CuAu-ordered GaAlAs2 (P-4m2), Mg on Ga's site, an ordered alloy by r2SCAN with HSE06 band edges + a hydrogenic model with r2SCAN's band mass (remark: this method missed its lab check) => transition level above valence band (0/-1) 0.04 eV, transition level below conduction band (0/-1) 1.81 eV